Simulation summary

melt-quenched amorphous Si<sub>26.4</sub>Al<sub>14.8</sub>O<sub>26.5</sub>N<sub>32.3</sub>
functional: r2SCAN+rVV10
remark: a learned potential made the glass
density ρ: 2.966 g cm⁻³
Young's modulus of elasticity: 182 GPa
cation coordination number (mean): 4.10
average bond length: 1.756 Å
energy of formation from the elements: -1.94 eV/atom

melt-quenched amorphous SiC<sub>6.154</sub>N<sub>0.538</sub> (2.129 g/cc)
functional: r2SCAN+rVV10
remark: a learned potential made the glass
Young's modulus of elasticity: 200 GPa
average coordination number: 3.15
average bond length: 1.570 Å
energy of formation from the elements: 0.412 eV/atom
pressure: -3.2 GPa

melt-quenched amorphous Si<sub>22.1</sub>Al<sub>6.8</sub>B<sub>6.8</sub>O<sub>64.4</sub>
functional: r²SCAN
remark: a learned potential made the glass
static dielectric constant ε<sub>0</sub>: 4.17

melt-quenched amorphous Hf<sub>21.4</sub>La<sub>10.4</sub>Al<sub>5.2</sub>O<sub>56.7</sub>N<sub>6.3</sub>
functional: r2SCAN+rVV10
remark: a learned potential made the glass
density ρ: 7.650 g cm⁻³
Young's modulus of elasticity: 111 GPa
cation coordination number (mean): 6.02
average bond length: 2.200 Å
energy of formation from the elements: -3.46 eV/atom

melt-quenched amorphous germanium-tellurium-selenium (19 at.% Ge, 23 at.% Te and 58 at.% Se)
functional: r²SCAN
remark: a learned potential made the glass
static dielectric constant ε<sub>0</sub>: 12.7

melt-quenched amorphous Hf<sub>24.2</sub>Al<sub>7.3</sub>Ti<sub>3.1</sub>O<sub>65.5</sub>
functional: r2SCAN with HSE06's shift
remark: a learned potential made the glass
calculated optical gap E<sub>opt</sub> from Tauc extrapolation: 4.50 eV
refractive index at 633 nm: 2.036

amorphous Hf54Al28La18 oxide
functional: r2SCAN with HSE06's shift
remark: a learned potential made the glass
calculated optical gap E<sub>opt</sub> from Tauc extrapolation: 5.55 eV
refractive index at 633 nm: 1.975

amorphous Fe79B16P5
functional: r²SCAN
remark: a learned potential made the glass
density ρ: 7.266 g cm⁻³
average coordination number: 12.2
average bond length: 2.487 Å
energy of formation from the elements: -0.00863 eV/atom